Calculated properties

At the PBEsol on HSE06 geometries level, La_Hf-Ta_Hf in ordered Hf₀.₅Zr₀.₅O₂ (Pc) (polar orthorhombic phase, Hf and Zr in alternate (001) planes, charge -1, spin 1/2, about C1 symmetry, nucleus: O with 1 Hf at 2.12 Å, 2 Zr at 2.15 to 2.23 Å and 1 Ta at 2.23 Å, 2.23 Å from the atom with the most spin) shows an isotropic ¹⁷O hyperfine coupling a of 0.90 MHz, an axial ¹⁷O hyperfine coupling b (A∥ = a + 2b) of -3.00 MHz, a quadrupole coupling eQVzz/h of ¹⁷O of -0.68 MHz and a net spin on the atom (in its Voronoi cell) of 0.035 electrons. At the r²SCAN level, P bound to the N vacancy in N1 Ti2 (P4₂/mnm) (P adjacent to 6 Ti) shows a Bader charge of P of -2.22 e and a Bader volume of P of 21.2 Å³. At the rev-vdW-DF2 level, CoH adsorbed on Co/Si-terminated CoSi2(110) shows a net Bader charge on the adsorbate of -0.31 e, a work function change on adsorption (one adsorbate per 1.21 nm²) of 0.00 eV and a highest harmonic wavenumber of the adsorbate of 1915 cm-1. According to r²SCAN, a free-standing (110) slab, 0.44 nm thick, of Al3 Os2 (I4/mmm) (2 atomic layers thick, [11̄0] transport direction, T = 300 K) (remark: not checked against measurements) has a ballistic conductance per width of 2.07 G₀/nm, a ballistic conductance per cross-sectional area of 0.365 ×10¹⁵ S/m², a ratio to the bulk's ballistic conductance per area of 0.655 and a ratio to the bulk's conductivity (at the same constant relaxation time) of 0.231. At the GGA-PBEsol level, diffusion of Pd along the Rh(111)–α-Al₂O₃(0001) coincidence boundary, Al₂O₃ being Al-terminated (near-coincidence 3:1 cell, rotated through 30°, Al₂O₃ layer under -2.2% and -2.2% in-plane strain) (remark: the same calculation in r2SCAN missed its lab check; an idealized interface; the cell's two interfaces act on each other across the thin layer) shows an activation energy including any defect formation (along [-101]) of 2.74 eV, an activation energy including any defect formation (along [1-21]) of 2.74 eV, an activation energy in the easiest direction minus the bulk's of -1.20 eV and an activation energy in the easiest direction minus the bulk's, plus the segregation energy of -1.39 eV. At the r2SCAN+rVV10 with PBEsol's Born charges and ε∞ level, perovskite NaTaO3 ((110) film at +2% biaxial strain, space group Pna21, pseudocubic axes a ≤ b, single domain at 0 K and fixed strain) (remark: this method missed its lab check; functionals disagree on how polar it is; the cell is polar, so this may be a frozen ferroelectric's response; its force constants are noisier than usual; the soft mode is very sensitive to the pseudopotentials) shows a lowest principal static permittivity of 96.2, a middle principal static permittivity of 128 and a highest principal static permittivity of 242. At the binary-encounter-Bethe (BEB) theory on G0W0 levels//ωB97X-D3(BJ) level, gaseous SnCl2(OH2) (name: aquadichlorotin) (remark: not checked against measurements) shows a total electron-impact ionization cross section at 70 eV of 13.7 Å², a total electron-impact ionization cross section at 100 eV of 13.0 Å², a total electron-impact ionization cross section at 200 eV of 9.92 Å², a total electron-impact ionization cross section at 500 eV of 5.66 Å² and a total electron-impact ionization cross section at 1000 eV of 3.39 Å². At the r2SCAN ΔSCF level, a hydroxyl's O at interstitial H (charge -1; with two electrons trapped on metals) in a-In–Ga–Zn–O with cation ratio In:Ga:Zn = 4:2:3 (remark: a learned potential made the glass; without the cell's charged background, about 0.2 eV higher per unit of positive charge; most sites may ionize in a larger cell; some sites include a lasting rearrangement of the glass; most sites are probably less stable than at charge +1) shows a core-level O 1s binding-energy shift (relative to its element's mean in the defect-free film, mean over 24 sites) of 1.13 eV, a core-level O 1s binding-energy shift (relative to its element's mean in the defect-free film, lowest of 24 sites) of 0.53 eV, a core-level O 1s binding-energy shift (relative to its element's mean in the defect-free film, highest of 24 sites) of 2.08 eV and a core-level O 1s binding-energy shift (relative to its element's mean in the defect-free film, mean over the 6 sites where it's bonded to 2 In and 1 Zn) of 1.17 eV. According to r2SCAN on HSE06 geometries, N_O-Y_Zr in baddeleyite (ZrO₂) (charge -1, spin 1/2, on the O site with 4 Zr at a mean 2.21 Å, about C1 symmetry, nucleus: O with 3 Zr at 2.05 to 2.17 Å, 2.85 Å from the atom with the most spin) (remark: this charge is never the stable one) has a quadrupole coupling eQVzz/h of ¹⁷O of -0.52 MHz and a net spin on the atom (in its Voronoi cell) of 0.032 electrons. According to rev-vdW-DF2, inward diffusion of O at the Ru(10-10) surface (1.4 O atoms/nm², from its most stable site up to 2.15 Å deep to that 2.15 to 4.3 Å deep) (remark: not checked against measurements; not the effective barrier, as the route passes a lower minimum that would trap the atom) has an energy of the saddle point relative to the starting site (without zero-point energy) of 1.82 eV. According to r²SCAN, an O atom (bonded to 1 Ga and 3 Zn; 3.62 Å from the defect) at interstitial H (charge -1; as a hydroxyl; nearest metals Ga at 2.4 Å, Ga at 2.4 Å, Zn at 2.6 Å, Ga at 3.2 Å and Ga at 3.3 Å) in a-InGaZnO₄ obtained at a quenching rate of 3 K ps⁻¹ (remark: such values missed their lab check; a learned potential made the glass; it may ionize in a larger cell; metals trap two of the electrons, and in HSE06 such forms are almost never as stable as charge +1) has a quadrupole coupling C_Q of ¹⁷O of -2.91 MHz and a field-gradient asymmetry η of 0.44. According to HISS, F_O-Ti_Hf in monoclinic HfO₂ (P2₁/c) (3-fold Hf-coordinated O site, mean distance 2.08 Å, total magnetic moment 0 μB for q = +1 and 1 μB for q = 0, metastable configuration for q = 0) (remark: the host also self-traps holes; such values missed their lab check) has a vertical emission energy if radiative (hole capture at charge 0) of 2.32 eV and a vertical photoionization energy (hole release from charge +1) of 4.73 eV. At the r²SCAN level, a Zn atom (bonded to 4 O; 1.99 Å from the defect) at an O vacancy (charge +2; the missing O was bonded to 1 In and 2 Zn; nearest metals Zn at 2.0 Å, Zn at 2.1 Å, In at 2.2 Å, Zn at 3.4 Å and Zn at 3.6 Å) in indium zinc oxide (amorphous, 1 In per 1 Zn) (remark: not checked against measurements; a learned potential made the glass; without the cell's charged background, about 0.2 eV higher per unit of positive charge; with the core hole its sign may differ) shows an initial-state Zn 1s binding-energy shift (relative to its element's mean in the defect-free film) of 0.17 eV and an initial-state Zn 1s binding-energy shift (relative to the same atom without the defect) of 0.12 eV. According to transition-state theory with Eckart tunneling on CCSD(T)//ωB97X-D3(BJ), the gas-phase protolysis AlCl2F + HF → AlClF2 + HCl (remark: the same calculation in ωB97M-V missed its lab check on rates; in ωB97M-V at 300 °C it's limited by collisions, so only an upper bound; overstated, as the saddle lies below the reactants) has a log10 of the rate constant in cm³ molecule⁻¹ s⁻¹ (100 °C, high-pressure limit) of -9.3, a log10 of the rate constant in cm³ molecule⁻¹ s⁻¹ (200 °C, high-pressure limit) of -9.4, a log10 of the rate constant in cm³ molecule⁻¹ s⁻¹ (300 °C, high-pressure limit) of -9.8 and a log10 of the rate constant in cm³ molecule⁻¹ s⁻¹ (400 °C, high-pressure limit) of -10.1. At the r²SCAN level, the Ru_Al defect in ordered Ga₀.₈₇₅Al₀.₁₂₅As (F4̄3m) (ordered alloy) (remark: this charge state isn't settled) shows a distance from the Ru atom to its nearest neighbour, As (charge -1) of 2.36 Å and a displacement of the Ru atom from the lattice site (charge -1) of 0.15 Å. According to LDA, the 8-formula-unit perovskite SrZrO₃ cell containing 2 Ga in place of Zr and 1 vacant O site (lowest-energy configuration found, zero stress, Amm2, pseudocubic axes a ≤ b ≤ c) (remark: not checked against measurements; its symmetry isn't settled) has a lattice constant a of 4.001 Å, a lattice constant b of 4.001 Å, a lattice constant c of 4.011 Å, a volume per formula unit of 64.20 Å³, a mean bond angle at the anions that join octahedra of 158.2 degrees and a largest deviation of a cell angle from 90° of 0.1 degrees. According to binary-encounter-Bethe (BEB) theory on G0W0 levels//ωB97X-D3(BJ), gaseous InMe(CF3) (name: methyl(trifluoromethyl)indium) (remark: this method missed its lab check) has a peak total electron-impact ionization cross section of 12.6 Å². At the CCSD(T)//ωB97X-D3(BJ) level, the EI fragmentation NbF₅(OH₂) + e⁻ → [H₂O]⁺ + NbF₅ + 2e⁻ (gas phase) (remark: not checked against measurements) shows a thermochemical threshold energy at 0 K of 13.36 eV. According to HSE06 on r2SCAN geometries, an O atom (bonded to 1 In, 1 Ga and 2 Zn; 3.54 Å from the defect) at interstitial H (charge -1; as a hydroxyl; nearest metals In at 2.7 Å, Zn at 2.7 Å, Zn at 2.7 Å, Ga at 2.9 Å and Zn at 3.0 Å) in a-In–Ga–Zn–O with cation ratio In:Ga:Zn = 2:1:2 (remark: such values missed their lab check; a learned potential made the glass; metals trap two of the electrons, and in HSE06 such forms are almost never as stable as charge +1; includes a lasting rearrangement of the glass) has a quadrupole coupling C_Q of ¹⁷O of -2.76 MHz. According to r²SCAN, the Brᵢ defect in Al1 Ti1 (P4/mmm) (energetically preferred site, Br surrounded by 2 Al and 4 Ti, off-site Al host atoms, with respect to the isolated Br₂ molecule) (remark: not checked against measurements; run without spin, though r2SCAN would give the crystal moments) has a solution energy (without zero-point energy) of 3.93 eV and a solution energy (with zero-point energy) of 3.97 eV. At the r2SCAN-D4/SMD//B3LYP-D4 level, the aqueous cleavage of the Si-O bond of Si(OSi(OH)3)2(OH)-OSi(OH)3 (a cluster model of SiO2) by water (helped by H3PO4) (3 extra explicit H2O, [etchant] = 1 M, associative pathway) (remark: this method missed its lab check) shows a Gibbs energy of the reactant complex relative to the separated reactants (25 °C) of -2.6 kJ/mol, a Gibbs energy of the first transition state relative to the separated reactants (Si-O forms, 25 °C) of 57.2 kJ/mol, a Gibbs energy of the first intermediate relative to the separated reactants (adduct, 25 °C) of 54.4 kJ/mol, a Gibbs energy of the second intermediate relative to the separated reactants (adduct, 25 °C) of 60.7 kJ/mol, a Gibbs energy of the third transition state relative to the separated reactants (Si-O breaks, 25 °C) of 70.8 kJ/mol and a Gibbs energy of the product complex relative to the separated reactants (25 °C) of 17.1 kJ/mol. According to RPBE//rev-vdW-DF2, atomic O adsorbed on Ru/Si-terminated CsCl-type RuSi(110) precovered with 12.3 Si per nm² (lateral cell area: 0.97 nm²) (remark: the same calculation in rev-vdW-DF2 missed its lab check on clean surfaces) has a formation energy (against H2O(g) and H2(g)) of -1.44 eV and a change in adsorption energy from the clean surface (positive if weaker) of -1.70 eV. According to r²SCAN, an NbOI2-type monolayer of ZrOF2 (in a form with no polar shift, on its own relaxed lattice) (remark: not checked against measurements; it has no polar well) has an energy relative to the polar form of 0.0 meV per 8-atom cell. According to LAK on r2SCAN geometries, Pb-substituted SnO₂ (P42/mnm, 2.08% of the Sn sublattice, dopant concentration 5.7×10²⁰ cm⁻³) (regularly spaced neutral dopants, constrained to the pristine r2SCAN cell, no SO coupling) (remark: not checked against measurements) has a band velocity relative to the undoped band's (corrected for the array's band folding, conduction band, at the level that one electron per dopant would reach) of 0.94, a spectral weight kept by the unfolded band (conduction band, at the level that one electron per dopant would reach) of 85 %, a share of the band on Pb (conduction band, at the level that one electron per dopant would reach) of 10 % and a share of the band on the replaced atom before doping (conduction band, at the level that one electron per dopant would reach) of 1.2 %.